Simulation summary

CaAgSi2 (space group Cmcm, No. 63) | DFT (r2SCAN) | first-stage gravimetric Ni uptake capacity 7.2 %